Calculated properties

At the DFT-PBE level, monoclinic ZrV2N3 (C2/m) shows a mean distance from the V site to its 6 nearest neighbours of 2.135 Å.